Simulation summary

- In4GaAl2As7 (R3m), neutral F interstitial, 42-atom cell, from the pure elements: BEEF-vdW (remark: doubtful: it includes the strain energy of another functional's geometry) formation energy -2.06 eV
- LaCoGa6 (#123), point defect V_{Ga} (q = 0) (next to 2 Co and 3 Ga), 32-atom cell, μ_i = μ_i(pure element): r²SCAN+rVV10 formation energy 1.72 eV
- Ni7Sn (P-6m2), neutral Ni vacancy (site 1 of 3), 24-atom cell, Ni-rich: DFT (PBEsol) formation energy 1.84 eV
- La2Zn4GaAl3 (P-4m2), neutral Zn-on-La antisite, 30-atom cell, from the pure elements: hybrid DFT (HSE06) (remark: doubtful: it includes the strain energy of another functional's geometry) formation energy 4.38 eV
- V6WO12 (#148), point defect W_{V} (q = 0), 38-atom cell, μ_i = μ_i(pure element): r²SCAN+D3(BJ)-ATM formation energy 2.78 eV
- CaMg4Ag2 (#136), point defect N_{i} (q = 0), 28-atom cell, μ_i = μ_i(pure element): AM05 (remark: doubtful: it includes the strain energy of another functional's geometry) formation energy -0.51 eV
- La6SnGe (#123), point defect V_{La} (q = 0) (next to 8 La and 4 Sn), 32-atom cell, μ_i = μ_i(pure element): DFT (PBEsol) formation energy 1.51 eV
- ScIn (P4/mmm), neutral In vacancy, 32-atom cell, Sc-rich: PET-OMat-S (machine-learned potential) formation energy 0.98 eV
- MoAs2 (#36), point defect V_{Mo} (q = 0), supercell of 36 atoms, under arsenic-rich conditions: MACE-MPA-0 (machine-learned potential) formation energy 0.94 eV
- In2AlAsSb2 (#6), point defect V_{In} (q = 0) (site 2 of 4), 24-atom cell, μ_i = μ_i(pure element): PET-MAD-S 1.6 (machine-learned potential) formation energy 2.61 eV
- MgLaSn (#139), point defect O_{i} (q = 0), 30-atom cell, μ_i = μ_i(pure element): DFT (LDA) (remark: doubtful: it includes the strain energy of another functional's geometry) formation energy -4.79 eV
- Au4AgZn2Al (#166), point defect Al_{Ag} (q = 0), 32-atom cell, μ_i = μ_i(pure element): PET-OMAD-S (machine-learned potential) formation energy -0.57 eV
- BaAuIn3 (#107), point defect V_{In} (q = 0) (5-fold site), 25-atom cell, μ_i = μ_i(pure element): PET-MAD-S 1.6 (machine-learned potential) formation energy 1.32 eV
- TiNbMo2Al12 (I4/mmm), neutral Nb-on-Al antisite (next to 8 Al and 4 Mo), 32-atom cell, from the pure elements: DFT (LDA) (remark: doubtful: it includes the strain energy of another functional's geometry) formation energy 0.54 eV
- Sb6Se4Te5 (#2), point defect H_{i} (q = 0), 30-atom cell, μ_i = μ_i(pure element): r²SCAN+rVV10+SOC (remark: doubtful: it includes the strain energy of another functional's geometry) formation energy 0.94 eV
- Cr2Ni13 (P-1), neutral Ni vacancy (site 5 of 7), 30-atom cell, Ni-rich: DFT (r2SCAN) (remark: doubtful: the cells may be in different spin or electronic states, so their differences needn't come from the stated change) formation energy 0.15 eV
- Nb5Ge3 (#193), point defect Ge_{i} (q = 0), supercell of 32 atoms, under germanium-rich conditions: DFT (r2SCAN) formation energy -0.89 eV
- Pt4GaSn (P4/mmm), neutral Pt-on-Ga antisite, 24-atom cell, from the pure elements: SCAN+rVV10 (remark: doubtful: it includes the strain energy of another functional's geometry) formation energy 2.81 eV
- Mg4La2RhAg (Amm2), neutral Ag interstitial, 32-atom cell, from the pure elements: DFT (PBEsol) (remark: doubtful: a label or description may not fit the structure that was computed) formation energy 0.46 eV
- LaNiGa (#194), point defect V_{Ga} (q = 0), 24-atom cell, μ_i = μ_i(pure element): DFT (r2SCAN) formation energy 1.81 eV
- MgAg2Cu (#119), point defect H_{i} (q = 0), 36-atom cell, μ_i = μ_i(pure element): r²SCAN+SOC (remark: doubtful: it includes the strain energy of another functional's geometry) formation energy 0.54 eV
- Pt2BiSe3 (#166), point defect V_{Pt} (q = 0) (6-fold site), 48-atom cell, μ_i = μ_i(pure element): HSE06+D3(BJ) (remark: doubtful: it includes the strain energy of another functional's geometry) formation energy 1.28 eV
- Ni3CuAl4 (Im-3m), neutral Cu-on-Al antisite, 32-atom cell, from the pure elements: r²SCAN+rVV10 formation energy 0.97 eV
- YSc4InN6 (P-3m1), neutral Sc vacancy (site 2 of 2), 36-atom cell, from the pure elements: DFT (PBEsol) formation energy 9.84 eV